| Formula | Space group | System | Functional | Remark | Result |
|---|---|---|---|---|---|
| GaInO4Zn | No. 160 | Mg on the Ga site (Mg_Ga) | hybrid DFT (HSE06) | a lower state may be missing; the carriers may be the host's own; a charge may not be stable; a further charge may be stable; not checked against measurements | highest stable charge 1 e |
| AlN (amorphous) | - | reaction Al-N + H2O → Al-OH + H-N of one molecule with one Al-N bond, at one 1.86 Å bond picked for a low transition state, with the attacked Al bonded to 4 N, and the leaving N to 4 Al at angles of 86°, 107° and 162° to the bond, before the molecule comes | r2SCAN+rVV10 | a learned potential made the glass | Bader charge of the attacked Al 2.39 e; Bader charge of the leaving N -2.41 e |
| isolated system of one neutral chromium atom and one neutral molybdenum atom | - | lowest electronic state found, head-on collision, by centre-of-mass energy | scalar-relativistic LDA | not checked against measurements | distance of closest approach (at 1000 eV) 0.588 Å; distance of closest approach (at 3000 eV) 0.407 Å |
| ZrO2 in the tetragonal P42/nmc phase with 12.5% lanthanum and 12.5% niobium substitution on the cation sublattice | - | stress-free, one quasi-random Zr24La4Nb4O64 cell | DFT (r2SCAN) | the same calculation in r2SCAN+rVV10 missed its lab check; the tetragonal cell is distorted, and is tetragonal only on average | mean static permittivity (at fixed strain) 38.0; lowest principal static permittivity (at fixed strain) 24.2; middle principal static permittivity (at fixed strain) 44.0; highest principal static permittivity (at fixed strain) 45.9 |
| clean Cu2O(111) surface | - | ordered monolayer of the thiol C6H6S (R-SH → RS* + H*, R = phenyl, H* on a surface anion), 4.84 molecules per nm², 3 per cell | BEEF-vdW on rev-vdW-DF2 geometries | this kind of calculation missed its lab check; such changes were mostly too negative; a non-stoichiometric surface may be more stable; the molecules pull a cation off the surface, and may etch it | change in work function on coating (the step in the vacuum level, with no band bending) -1.33 eV |
| RuH(PF3) surface species on a RuAl(100) slab with aluminum termination | - | - | RPBE//rev-vdW-DF2 | the same calculation in rev-vdW-DF2 missed its lab check | formation energy (against Ru(s), HF(g), PH3(g) and H2(g)) -1.93 eV |
| gas-phase DEA reaction InFCl + e⁻ → InF⁻ + Cl | - | - | PBE0-D3(BJ)//ωB97X-D3(BJ) | not checked against measurements | thermochemical threshold energy at 0 K 1.51 eV |
| (101) surface of α-cristobalite SiO2 with 4.9 Q³ silanols/nm² | - | band of the bend of CH bonded to two C (mixed with the C-C stretch of CH bonded to two C; the highest in wavenumber of 7 such; one mode per cell) at the reacting site after the step O-H* + SiPh(OMe)3 → O-SiPh(OMe)2* + MeOH, 1.6 nm² cell | r2SCAN+rVV10 | the product may have lower forms | share of the named motion in the band 54 % |
| bare NiAl(110) | - | Si atom (bonded to H and 3 N) of intact adsorbed SiH(NMe2)3, coverage 1.08 per nm² | RPBE ΔSCF on r2SCAN+rVV10 geometries | not checked against measurements; at best metastable, as a reacted form is lower; the hole is probably overscreened in this small cell | core-level Si 2p3/2 binding-energy shift (relative to Si bonded to H and 3 N in gaseous SiH(NMe2)3, after adding the adsorbate-free surface's work function) 0.70 eV |
| MgO | Fm-3m | Fe on Mg's site, in its lowest form at each charge | DFT (r2SCAN) | not checked against measurements | relaxation volume (charge +1, Fermi level at the valence band top) 0.7 Å³; relaxation volume (charge +1, Fermi level at the conduction band bottom) 10.5 Å³ |
| amorphous HfO2 with 6.7 OH/nm² | - | reaction O-H* + Hf(NEtMe)4 → O-Hf(NEtMe)3* + HNEtMe (Hf(NEtMe)4 = tetrakis(ethylmethylamido)hafnium) at a full inhibitor layer of butylphosphonic acid (bound by BuPO3H2 + OH* → PC4H10O3* + H2O; 3.3 per nm²), 1.19 nm² cell, gas at 10 Pa | transition-state theory on r2SCAN+rVV10 | not checked against measurements; a structure isn't fully relaxed; from a constrained structure, not a true saddle; one patch of a glass that a learned potential made; other bonds change too; the final products' energy is unknown; with estimated vibrations | log10 of the net rate per site in s⁻¹, ignoring competing reactions (150 °C) -49.3; log10 of the net rate per site in s⁻¹, ignoring competing reactions (250 °C) -41.3; log10 of the net rate per site in s⁻¹, ignoring competing reactions (350 °C) -35.8 |
| reaction Ru(CH3C(O)CHC(CH2)O)(acac)2* → Ru(acac)2* + CH3C(O)CHC(CH2)O* on Ru(0001) precovered with 15.7 Si per nm² | - | 1.59 nm² cell, acac: acetylacetonate | harmonic transition-state theory on optB88-vdW//rev-vdW-DF2 | the same calculation in rev-vdW-DF2 missed its lab check on clean surfaces' barriers; the search may have missed a lower arrangement of the layer | log10 of the forward rate constant in s⁻¹ (200 °C) 8.5; log10 of the forward rate constant in s⁻¹ (300 °C) 9.2; log10 of the forward rate constant in s⁻¹ (400 °C) 9.7; log10 of the backward rate constant in s⁻¹ (300 °C, per site at unit coverages) -11.7 |
| Si2Ti | No. 70 | P_i diffusion, at rest P takes a site of Si and pushes that atom out, with a the shortest axis and c the longest, at the highest saddle for diffusion along [100], P next to 5 Ti and 9 Si, host Si displaced off the lattice sites | DFT (r2SCAN) | - | vibrational energy ħω of P in the fixed host (lowest of three modes) 28 meV; vibrational energy ħω of P in the fixed host (middle of three modes) 31 meV; vibrational energy ħω of P in the fixed host (highest of three modes) 39 meV |
| gallium zinc oxide (amorphous, 1 Ga per 5 Zn) | - | Ga atom (neighbours O at 1.87, 1.95 and 1.97 Å; H at 1.77 Å; nearest metal Zn at 2.71 Å; 1.63 Å from the defect) with the most spin in its sphere at an O vacancy holding one H (charge 0; as H on metal; the missing O was bonded to 1 Ga and 3 Zn; nearest metals Ga at 1.6 Å, Zn at 2.0 Å, Zn at 2.1 Å, Zn at 2.8 Å and Ga at 3.2 Å) | LAK on r2SCAN geometries | not checked against measurements; a learned potential made the glass; the isotropic part lacks core polarization; this form is never the stable one in HSE06 | isotropic ⁶⁹Ga hyperfine coupling 1202 MHz; principal ⁶⁹Ga hyperfine value (smallest in size) 1142 MHz; principal ⁶⁹Ga hyperfine value (middle in size) 1151 MHz; principal ⁶⁹Ga hyperfine value (largest in size) 1313 MHz |
| alpha-Al2O3 | - | F on the O site (F_O), charge -1 | DFT (r2SCAN) | such values missed their lab check | initial-state O 1s binding-energy shift from the perfect crystal (one atom 2.5 Å from the defect's centre) -0.52 eV; initial-state O 1s binding-energy shift from the perfect crystal (one atom 2.6 Å from the defect's centre, the 3rd highest in value of 3 sorts there) -1.24 eV; initial-state O 1s binding-energy shift from the perfect crystal (one atom 2.6 Å from the defect's centre, the 2nd highest in value of 3 sorts there) -0.75 eV; initial-state O 1s binding-energy shift from the perfect crystal (one atom 2.6 Å from the defect's centre, the highest in value of 3 sorts there) -0.41 eV; initial-state O 1s binding-energy shift from the perfect crystal (one atom 2.7 Å from the defect's centre, the lower in value of 2 sorts there) -0.29 eV; initial-state O 1s binding-energy shift from the perfect crystal (mean over 2 atoms 2.7 Å from the defect's centre, the higher in value of 2 sorts there) -0.22 eV |
| the gas-phase dissociative ionization e⁻ + CH2OH → CH2 + OH⁺ + 2 e⁻ | - | parent molecule: hydroxymethyl radical | r2SCAN-D4//ωB97X-D3(BJ) | not checked against measurements | thermochemical threshold energy at 0 K 17.38 eV |
| MgCl2(10-14) | - | reaction Mg(CH3)* + Cl* → Mg vacancy + MgCl(CH3)(g) at a top Mg atom (originally bonded to 5 Cl), 1.56 nm² cell | HSE06-D3(BJ)//r2SCAN+rVV10 | not checked against measurements | desorption energy of the etch product 2.84 eV |
| amorphous Ga-Zn oxide (Ga:Zn = 2:1) | - | O atom (neighbours Ga at 1.85 Å (which has 3 O), Ga at 1.86 Å (4 O), Zn at 1.90 Å (4 O); 2.89 Å from the defect) at an O vacancy (charge +1; the missing O was bonded to 2 Ga and 1 Zn; nearest metals Ga at 1.6 Å, Zn at 2.0 Å, Ga at 2.5 Å, Zn at 2.9 Å and Ga at 3.1 Å) | LAK on r2SCAN geometries | not checked against measurements; a learned potential made the glass; this form is never the stable one in HSE06 | isotropic ¹⁷O hyperfine coupling -44.5 MHz; principal ¹⁷O hyperfine value (smallest in size) -35.6 MHz; principal ¹⁷O hyperfine value (middle in size) -35.7 MHz; principal ¹⁷O hyperfine value (largest in size) -62.3 MHz |
| 4H-CSi | No. 186 | Ni on the C site (Ni_C), 4H polytype, quasi-cubic (k) C site, neutral, 1e20 defects/cm³ | PBEsol (partly with r2SCAN force constants) + T-matrix and Boltzmann transport | the same calculation in r2SCAN missed its lab check; from a small supercell, whose images affect the defect strongly | mean phonon-defect scattering rate (2 THz) 3.8 ns⁻¹; mean phonon-defect scattering rate (3 THz) 49 ns⁻¹; mean phonon-defect scattering rate (4 THz) 380 ns⁻¹; mean phonon-defect scattering rate (6 THz) 220 ns⁻¹; mean phonon-defect scattering rate (8 THz) 160 ns⁻¹; mean phonon-defect scattering rate (12 THz) 150 ns⁻¹ |
| Si(100)-2×1:H, with a single H on every dimer atom | - | reaction Si-H* + SiH3Cl → Si-Cl* + SiH4, 1.18 nm² cell, gas at 10 Pa | transition-state theory on r2SCAN+rVV10 | this method missed its lab check on sticking probabilities | Arrhenius activation energy of the reaction from the adsorbed state (250 °C) 1.69 eV; log10 of the prefactor of the reaction from the adsorbed state in s⁻¹ (250 °C) 12.8; log10 of the rate constant of the reaction from the adsorbed state in s⁻¹ (250 °C) -3.5; log10 of the reverse rate constant in s⁻¹ (250 °C) -4.3; log10 of the reaction probability per collision (250 °C) -17.4 |
| Ir | No. 225 | substitutional-interstitial Al-H pair (Al on the Ir site), 108-site supercell | DFT (r2SCAN) | not checked against measurements | binding energy (of the most stable configuration found, positive if they attract) 0.064 eV |
| Sc-doped polar orthorhombic Hf0.5Zr0.5O2 (Pca2₁) with Sc on 6.25% of cation sites and charge-compensating vacancies on 1.56% of O sites | - | (111) film at -3% biaxial strain, one quasi-random Hf15Zr15Sc2O63 cell, uniform polarization reversal through the tetragonal structure | DFT (r2SCAN) | the same calculation in r2SCAN+rVV10 missed its lab check; probably an upper bound; real films switch at far lower fields | intrinsic coercive field from the path's steepest slope (forward) 6.7 MV/cm; intrinsic coercive field from the path's steepest slope (backward) 8.3 MV/cm |
| polar orthorhombic (Pca21) ZrO2 with Ge on 6.25% of the cation sites | - | (111) film at -1% biaxial strain, one quasi-random Zr30Ge2O64 cell, uniform polarization reversal with oxygen crossing the cation planes, through Pbcm | HSE06 on r2SCAN+rVV10 geometries | - | calculated band gap (at the transition state) 5.18 eV |
| OZn | - | Sr on the Zn site (Sr_Zn), with the pure elements as reservoirs | rev-vdW-DF2 with HSE06 band edges | not converged with the cell's size; not checked against measurements | formation energy with Fermi level in mid gap -1.71 eV; most stable charge with Fermi level in mid gap 0.00 e |
| a 4-layer stack of InSe in AbbA CaaC AccA CbbC stacking | - | sites lettered from the bottom, anions in capitals | optB86b-vdW | not checked against measurements | spacing between the facing atomic planes of layers 1 and 2 (from the bottom) 3.008 Å; spacing between the facing atomic planes of layers 2 and 3 (from the bottom) 3.071 Å; spacing between the facing atomic planes of layers 3 and 4 (from the bottom) 3.008 Å |
| the reaction PtO* → Pt* + O* on Pt(111) | - | - | harmonic transition-state theory on r2SCAN+rVV10//rev-vdW-DF2 | the same calculation in rev-vdW-DF2 missed its lab check on barriers; the barrier may be far too high, as the path may not begin at the reactant's lowest pose | log10 of the forward rate constant in s⁻¹ (200 °C) 5.7; log10 of the forward rate constant in s⁻¹ (300 °C) 6.8; log10 of the forward rate constant in s⁻¹ (400 °C) 7.6; log10 of the backward rate constant in s⁻¹ (300 °C, per site at unit coverages) 5.2 |
| the reaction CH2CH* → C2H2* + H* on Rh(211) | - | - | rev-vdW-DF2 | not checked against measurements | reaction energy (each species adsorbed separately) -0.49 eV |
| InGaZnO4:Sc (R3m, 25% substitution on the Ga site, [Sc] = 3.1×10²¹ cm⁻³) | - | crystal with Ga and Zn in separate layers, periodic array of neutral dopants, at the undoped r2SCAN lattice, site symmetry 3m | DFT (r2SCAN) | not checked against measurements | mean nearest-neighbor distance of Sc 2.016 Å; shortest nearest-neighbor distance of Sc 1.985 Å; longest nearest-neighbor distance of Sc 2.072 Å; displacement of Sc from the lattice site 0.03 Å; mean nearest-neighbor distance of the replaced atom in the undoped host 1.932 Å |
| thermal atomic layer deposition of Mo3Si on the silicon-terminated (110) surface of Mo3Si from Mo(N(CH3)2)4, SiH4 and H2 pulsed in that order | - | doses: 10 Pa for 2 s then 100 Pa for 10 s then 100 Pa for 10 s, with 5 s purges | a mean-field microkinetic model on optB88-vdW//rev-vdW-DF2 (worse than guessing on published processes) | this model missed its lab check; growth from the precursor alone may be false; the model has no sink for the precursor's carbon, so any that stays limits growth; saturation is unsure, as dense layers rebuild the surface; unlimited, CVD-like growth from an endless supply of gas, off the film's composition, with solid C favoured; the amount may depend on the film's assumed reach; the precursor alone deposits more if its residues can form a compound | net Mo growth per cycle (200 °C) 82 atoms/nm²; net Si growth per cycle (200 °C) 160 atoms/nm² |
| the coincidence interface of Si-terminated CoSi2(111) with Al-terminated α-Al2O3(0001) | - | matched at 7:4 surface cells, rotated by 19.1°, Al2O3 strained by 4.5% and 4.5% | DFT-PBEsol | the same calculation in r2SCAN missed its lab check; an idealized interface; the partner is strained, as a thick film wouldn't be; its electronic or magnetic state is unsure; a thicker oxide gives another form and work of separation | work of separation (each face keeping its interfacial atoms) 0.89 J/m² |
| one K atom on free-standing monolayer 1H-MoSe2 with one Se vacancy in the upper face | - | - | RPBE on r2SCAN+rVV10 geometries | not checked against measurements | barrier to pass through the sheet from where it lands (from above) 7.84 eV; barrier to pass through the sheet from where it lands (from below) 7.41 eV |
| Ni12P7Zr2 | No. 174 | r2SCAN structure | r2SCAN + Boltzmann transport with a constant mean free path | this method missed its lab check; the mean Hall coefficient's sign depends on the scattering that is assumed; the bands' parts of the mean Hall coefficient nearly cancel, so unequal scattering could change even its sign; so anisotropic that a polycrystal's value can lie far from the mean | ordinary weak-field Hall coefficient at 295 K (negative if electron-like) (field along a) 4.58 ×10⁻¹⁰ m³/C; ordinary weak-field Hall coefficient at 295 K (negative if electron-like) (field along c) -17.4 ×10⁻¹⁰ m³/C; ordinary weak-field Hall coefficient at 295 K (negative if electron-like) (averaged over directions) -2.73 ×10⁻¹⁰ m³/C |